DFT results

r2SCAN+rVV10 predicts that the (100) surface of Ba2Au (space group I4/mcm) (3.9 Å film) has a work function Φ of 2.12 eV.

HSE06 gives a (001)-oriented Mg1 Rh4 Se8 surface (space group F-43m) (slab thickness = 15.6 Å) a work function Φ of 5.84 eV.

r2SCAN+rVV10 gives the (010) surface of TiNiCu2 (space group P21/m) (3.8 Å film) a work function Φ of 4.41 eV.

r2SCAN predicts that a (110)-oriented Au1 Cu2 Rh1 surface (space group P4/mmm) (slab thickness = 7.8 Å) has a work function Φ of 4.97 eV.

optPBE-vdW predicts that a (11-20)-oriented Co3 Fe2 Ni2 surface (space group R3m) (slab thickness = 3.7 Å) has a work function Φ of 4.50 eV.

AM05 predicts that a (11-20) slab of Co3 Cu1 (around 7 Å thick, {110} surface in the parent cubic setting, substitutional Pt on the outermost Cu sites) has a work function Φ of 4.24 eV.

r2SCAN gives a (10-10)-oriented N3 Y1 Zr2 surface (space group P-3m1) (slab thickness = 14.2 Å) a work function Φ of 3.93 eV.

r2SCAN+D4 predicts that a nanosheet of Au1 F2 (space group Cmce) (2 monolayers) (remark: doubtful) has a work function Φ of 6.23 eV.

v2-sregTM predicts that a (001)-oriented Ge2 Nb1 Sc2 Ta1 surface (space group P-4m2) (slab thickness = 14.7 Å) has a work function Φ of 2.71 eV.

r2SCAN+SOC gives a (11-20)-oriented Mo1 N4 W1 Zn2 surface (space group P-6m2) (slab thickness = 7.2 Å) a work function Φ of 4.07 eV.

HSE06 predicts that a (10-10)-oriented Al1 Au4 Mg2 Sr1 surface (space group R-3m) (slab thickness = 5.2 Å) has a work function Φ of 3.59 eV.

HISS gives a (010)-oriented Ag2 Ge1 S4 Sb1 surface (space group Pmn2₁) (slab thickness = 12.0 Å) (remark: doubtful) a work function Φ of 4.75 eV.

LDA gives a (010) slab of Si1 Ta1 W1 (approximately 9 Å in thickness, {100}-oriented with respect to the parent tetragonal axes) a work function Φ of 4.30 eV.

LDA gives a (110)-oriented CsCl-type ScCo surface (slab thickness = 8.7 Å) (remark: doubtful) a work function Φ of 4.27 eV.

r2SCAN gives a (110)-oriented Au2 Ca1 Cu1 In3 Y2 surface (space group Amm2) (slab thickness = 3.6 Å) a work function Φ of 3.19 eV.

MS-B86bl predicts that a (100) slab of Rh5 V4 (around 8 Å thick, {110} surface in the parent cubic setting, substitutional Ir on the outermost Rh sites) has a work function Φ of 4.46 eV.